Computed values

r2SCAN+SOC predicts that TiCu2Al [P4/mmm] has a mean density of states in a window of roughly ±0.2 eV centred on EF of 0.463 states/eV per atom, a maximum local spin moment of 0.703 μ_B and a largest magnitude of the atomic orbital moment μL of 0.009 μ_B.
GGA-PBEsol gives orthorhombic Gd2B3C2 [Cmmm] (+1.5% uniaxial strain along [001]) a mean density of states in a window of roughly ±0.2 eV centred on EF of 0.327 states/eV per atom, a spin polarisation in the vicinity of the Fermi level of -7.00 %, a maximum local spin moment of 6.935 μ_B, an E(ε) − E(0) of 1.662 meV atom⁻¹ and an axial stress under uniaxial loading (tensile positive) of 3.063 GPa.
AM05 predicts that rhombohedral tungsten tantalum vanadium carbide WTa2VC3 [R3m] has a mean density of states in a window of roughly ±0.2 eV centred on EF of 0.427 states/eV per atom.
r²SCAN gives Mo2N [I41/amd] (+1.6% uniaxial strain along [110]) a mean density of states in a window of roughly ±0.2 eV centred on EF of 0.665 states/eV per atom, an E(ε) − E(0) of 3.689 meV atom⁻¹ and an axial stress under uniaxial loading (tensile positive) of 6.233 GPa.
GAM gives Ru3Ge [Fm-3m] (on the lattice of Co3Ge) a mean density of states in a window of roughly ±0.2 eV centred on EF of 1.430 states/eV per atom and an average Fermi velocity of 2.191 10⁵ m/s.
GGA-PBEsol predicts that hexagonal intermetallic CrSn2 [P6_222] has a mean density of states in a window of roughly ±0.2 eV centred on EF of 0.719 states/eV per atom, a spin polarisation in the vicinity of the Fermi level of 14.58 % and a maximum local spin moment of 2.494 μ_B.
rVV10 gives 2H-NbSe2 (+2% uniaxial strain along [11-20]) a mean density of states in a window of roughly ±0.2 eV centred on EF of 1.020 states/eV per atom, an E(ε) − E(0) of 2.943 meV atom⁻¹ and an axial stress under uniaxial loading (tensile positive) of 2.059 GPa.
vdW-DF2 gives rhombohedral Nb2SiSe2 [R-3m] a mean density of states in a window of roughly ±0.2 eV centred on EF of 0.461 states/eV per atom.
HSE03 predicts that monoclinic intermetallic NbTa2W5 [Pm] has a mean density of states in a window of roughly ±0.2 eV centred on EF of 0.495 states/eV per atom.
r²SCAN gives TaCo [P21/m] a mean density of states in a window of roughly ±0.2 eV centred on EF of 0.417 states/eV per atom, an average Fermi velocity of 2.996 10⁵ m/s, a Hill shear modulus of 101.8 GPa, an E_Hill of 268.6 GPa, a ν (Hill average) of 0.319 and a vL (polycrystal) of 5.206 km/s.
GGA-PBEsol predicts that Ti5Ir4Al [P4/mmm] has a mean density of states in a window of roughly ±0.2 eV centred on EF of 1.099 states/eV per atom, an elastic tensor component C11 of 134.5 GPa, an elastic tensor component C12 of 301.1 GPa, an elastic tensor component C13 of 170.3 GPa, an elastic tensor component C33 of 283.9 GPa and an elastic tensor component C44 of 80.72 GPa.
r2SCAN+SOC gives tetragonal hafnium rhodium indium silicide HfRh4In2Si [P4/mmm] (+2% biaxial strain in the (001) plane) a mean density of states in a window of roughly ±0.2 eV centred on EF of 0.570 states/eV per atom and an average in-plane stress (σxx + σyy)/2 (tensile > 0) of 3.201 GPa.
TM predicts that Tl2CuNiCl6 [P-3m1] has a mean density of states in a window of roughly ±0.2 eV centred on EF of 0.473 states/eV per atom, a spin polarisation in the vicinity of the Fermi level of -97.57 % and a maximum local spin moment of 1.523 μ_B.
r²SCAN gives LuRu [Pm-3m] (on the lattice of ScRu) a mean density of states in a window of roughly ±0.2 eV centred on EF of 0.705 states/eV per atom, an average Fermi velocity of 6.599 10⁵ m/s, a Hill shear modulus of 83.40 GPa, an E_Hill of 221.3 GPa, an elastic tensor component C11 of 337.9 GPa and an elastic tensor component C12 of 150.4 GPa.
WC predicts that orthorhombic intermetallic Sc2IrAgAl4 [Amm2] (-1.5% biaxial strain in the (010) plane) has a mean density of states in a window of roughly ±0.2 eV centred on EF of 0.473 states/eV per atom.
r²SCAN predicts that MoIrSi [P-62m] has a mean density of states in a window of roughly ±0.2 eV centred on EF of 0.808 states/eV per atom.